Computed values

Zr4NS in No. 109 was studied in optB86b-vdW, where its density of states within about 0.4 eV of the Fermi energy equals 0.539 states/eV per atom.

Within PBEsol, Zn substituting for Al (next to 5 Al, 4 Ni and 4 Pt) in RhPtNiAl3 in No. 99 (1 of 12 replaced) is found to have a density of states within about 0.4 eV of the Fermi energy of 0.389 states/eV per atom.

Within BEEF-vdW, Nb2RuB2 in No. 128 is found to have a density of states within about 0.4 eV of the Fermi energy of 0.573 states/eV per atom.

Within HSE06, a neutral In monovacancy in Ta4InC2As in No. 187 (32-site supercell) is found to have a density of states within about 0.4 eV of the Fermi energy of 0.302 states/eV per atom.

Y3AuAl3Ge2 in No. 157 was studied in PBEsol, where its density of states within about 0.4 eV of the Fermi energy equals 0.450 states/eV per atom.

Y2CrFe in R3m was studied in PBEsol, where its density of states within about 0.4 eV of the Fermi energy equals 1.161 states/eV per atom.

Within SOGGA, Ge substituting for As (site 1 of 2) in In8N3As5 in I-4m2 (1 in 10) is found to have a density of states within about 0.4 eV of the Fermi energy of 0.231 states/eV per atom.

Within LDA, ZrTiSe2Te2 in No. 156 is found to have a density of states within about 0.4 eV of the Fermi energy of 0.438 states/eV per atom.